We ran LAK on r2SCAN geometries on a Zn atom (neighbours O at 1.88, 1.93 and 1.95 Å; nearest metal In at 2.73 Å; 1.98 Å from the defect) at an O vacancy (charge +1; the missing O was bonded to 1 In and 3 Zn; nearest metals In at 1.6 Å, Zn at 2.0 Å, Zn at 2.2 Å, Zn at 2.6 Å and Zn at 3.0 Å) in non-crystalline In–Ga–Zn oxide with [In]:[Ga]:[Zn] = 5:1:6 (remark: a learned potential made the glass; this form is never the stable one in HSE06) and found that its Ns↑ − Ns↓ in the atom's PAW sphere is 0.012 electrons, its l = 1 projected spin population in the atom's PAW augmentation sphere is 0.030 electrons and its on-site d spin population (PAW sphere) is 0.021 electrons.
When a Ga atom (neighbours O at 1.81, 1.82, 1.83 and 1.88 Å; nearest metal Ga at 2.97 Å; 2.27 Å from the defect) at an O vacancy holding one H (charge 0; as H on metal; the missing O was bonded to 3 Ga; nearest metals Ga at 1.8 Å, Ga at 1.9 Å, Ga at 2.3 Å, Ga at 2.9 Å and Ga at 3.3 Å) in amorphous Ga-Zn-O with Ga:Zn = 5:1 is calculated with LAK on r2SCAN geometries (remark: a learned potential made the glass; this form is never the stable one in HSE06), the Ns↑ − Ns↓ in the atom's PAW sphere is 0.006 electrons, the l = 1 projected spin population in the atom's PAW augmentation sphere is 0.006 electrons and the on-site d spin population (PAW sphere) is 0.001 electrons.
We ran r²SCAN on an O atom (neighbours Ga at 1.79 Å (which has 4 O), Zn at 1.93 Å (4 O), Zn at 1.98 Å (5 O); 2.39 Å from the defect) at interstitial H (charge 0; as H on metal; nearest metals Zn at 1.7 Å, Ga at 1.9 Å, Ga at 2.6 Å, Zn at 2.8 Å and Ga at 3.4 Å) in amorphous Ga-Zn-O with Ga:Zn = 2:1 (remark: a learned potential made the glass; the structure isn't a minimum in HSE06; this form is never the stable one in HSE06) and found that its Ns↑ − Ns↓ in the atom's PAW sphere is 0.004 electrons and its l = 1 projected spin population in the atom's PAW augmentation sphere is 0.067 electrons.
When an In atom (neighbours O at 2.01, 2.05, 2.06 and 2.06 Å; nearest metal Ga at 3.16 Å; 3.16 Å from the defect) at an O vacancy (charge +1; the missing O was bonded to 1 In and 1 Ga; nearest metals Ga at 1.9 Å, In at 1.9 Å, In at 3.2 Å, Zn at 3.5 Å and Zn at 3.9 Å) in amorphous InGaZnO4 of low density (4.75 g/cm³) is calculated with r²SCAN (remark: a learned potential made the glass; this form is never the stable one in HSE06), the Ns↑ − Ns↓ in the atom's PAW sphere is -0.001 electrons, the l = 1 projected spin population in the atom's PAW augmentation sphere is -0.001 electrons and the on-site d spin population (PAW sphere) is 0.000 electrons.
When an In atom (neighbours O at 2.12, 2.12, 2.17 and 2.20 Å; nearest metal Zn at 3.08 Å; 1.89 Å from the defect) with the most spin in its sphere at an O vacancy (charge +1; the missing O was bonded to 1 In, 1 Ga and 1 Zn; nearest metals Ga at 1.7 Å, In at 1.9 Å, Zn at 2.0 Å, Ga at 3.2 Å and Zn at 3.5 Å) in non-crystalline In–Ga–Zn oxide with [In]:[Ga]:[Zn] = 2:1:1 is calculated with LAK on r2SCAN geometries (remark: a learned potential made the glass; this form is never the stable one in HSE06), the Ns↑ − Ns↓ in the atom's PAW sphere is 0.070 electrons, the l = 1 projected spin population in the atom's PAW augmentation sphere is 0.067 electrons and the on-site d spin population (PAW sphere) is 0.010 electrons.
We ran HSE06 on r2SCAN geometries on an H atom (nearest O at 0.996 and 2.70 Å; its O has Ga at 1.91 Å (which has 5 O), Ga at 2.02 Å (6 O), Ga at 2.33 Å (5 O)) at interstitial H (charge 0; as a hydroxyl; nearest metals Ga at 2.1 Å, Ga at 2.5 Å, Ga at 2.6 Å, Ga at 3.0 Å and Ga at 3.0 Å) in am-Ga2O3 (remark: a learned potential made the glass; it may ionize in a larger cell; this form is never the stable one in HSE06) and found that its Ns↑ − Ns↓ in the atom's PAW sphere is 0.000 electrons.
When an O atom (neighbours Ga at 1.85 Å (which has 4 O), Ga at 1.86 Å (4 O), Ga at 1.88 Å (4 O); H at 2.22 Å; 2.22 Å from the defect) at interstitial H (charge 0; as H on metal; nearest metals Zn at 1.8 Å, Ga at 2.6 Å, Ga at 2.7 Å, Ga at 2.8 Å and Ga at 2.9 Å) in amorphous Ga-Zn-O with Ga:Zn = 1:1 is calculated with LAK on r2SCAN geometries (remark: a learned potential made the glass; this form is never the stable one in HSE06), the Ns↑ − Ns↓ in the atom's PAW sphere is 0.004 electrons and the l = 1 projected spin population in the atom's PAW augmentation sphere is 0.060 electrons.
We ran HSE06 on r2SCAN geometries on a Zn atom (neighbours O at 1.94, 1.96 and 2.10 Å; nearest metal In at 2.94 Å; 4.8 Å from the defect) with the most spin in its sphere at an O vacancy holding one H (charge 0; as H on metal; the missing O was bonded to 1 In and 2 Zn; nearest metals Zn at 1.8 Å, In at 2.2 Å, Zn at 2.5 Å, Zn at 2.8 Å and Zn at 3.0 Å) in non-crystalline In–Ga–Zn oxide with [In]:[Ga]:[Zn] = 1:3:6 (remark: a learned potential made the glass; it may ionize in a larger cell; this form is never the stable one in HSE06) and found that its Ns↑ − Ns↓ in the atom's PAW sphere is 0.074 electrons, its l = 1 projected spin population in the atom's PAW augmentation sphere is 0.053 electrons and its on-site d spin population (PAW sphere) is -0.001 electrons.
When a Zn atom (neighbours O at 1.87, 1.95, 2.02 and 2.11 Å; nearest metal Ga at 2.76 Å; 4.25 Å from the defect) at an O vacancy (charge +1; the missing O was bonded to 2 In and 1 Ga; nearest metals In at 2.1 Å, Ga at 2.5 Å, In at 2.6 Å, Zn at 3.1 Å and In at 4.0 Å) in amorphous In-Ga-Zn oxide (In:Ga:Zn = 1:1:2) is calculated with HSE06 on r2SCAN geometries (remark: a learned potential made the glass; this form is never the stable one in HSE06), the Ns↑ − Ns↓ in the atom's PAW sphere is 0.007 electrons, the l = 1 projected spin population in the atom's PAW augmentation sphere is 0.006 electrons and the on-site d spin population (PAW sphere) is 0.000 electrons.
When an H atom (neighbours Ga at 1.58 Å (which has 3 O); nearest O at 2.69 and 2.75 Å) at an O vacancy holding one H (charge 0; as H on metal; the missing O was bonded to 2 Ga; nearest metals Ga at 1.6 Å, Ga at 1.9 Å, Ga at 2.6 Å, In at 3.2 Å and Ga at 3.5 Å) in amorphous In-Ga-O with In:Ga = 1:2 is calculated with r²SCAN (remark: a learned potential made the glass; it may ionize in a larger cell; this form is never the stable one in HSE06), the Ns↑ − Ns↓ in the atom's PAW sphere is 0.042 electrons.
We ran HSE06 on r2SCAN geometries on an O atom (neighbours Zn at 1.94 Å (which has 3 O), Zn at 2.07 Å (4 O), In at 2.12 Å (5 O), In at 2.22 Å (6 O); 2.93 Å from the defect) at an O vacancy (charge +1; the missing O was bonded to 1 In and 3 Zn; nearest metals Zn at 1.8 Å, Zn at 2.0 Å, Zn at 2.4 Å, In at 2.6 Å and Zn at 3.1 Å) in amorphous In-Zn-O with In:Zn = 1:3 (remark: a learned potential made the glass; it may ionize in a larger cell; this form is never the stable one in HSE06) and found that its Ns↑ − Ns↓ in the atom's PAW sphere is 0.005 electrons and its l = 1 projected spin population in the atom's PAW augmentation sphere is 0.030 electrons.
When a Zn atom (neighbours O at 1.91, 1.95, 1.99 and 2.02 Å; nearest metal Zn at 2.91 Å; 2.35 Å from the defect) at interstitial H (charge 0; as H on metal; nearest metals Zn at 1.7 Å, In at 2.2 Å, Zn at 2.3 Å, Zn at 2.7 Å and In at 3.2 Å) in amorphous In-Zn-O with In:Zn = 1:2 is calculated with r²SCAN (remark: a learned potential made the glass; the structure isn't a minimum in HSE06; this form is never the stable one in HSE06), the Ns↑ − Ns↓ in the atom's PAW sphere is -0.002 electrons, the l = 1 projected spin population in the atom's PAW augmentation sphere is -0.003 electrons and the on-site d spin population (PAW sphere) is 0.013 electrons.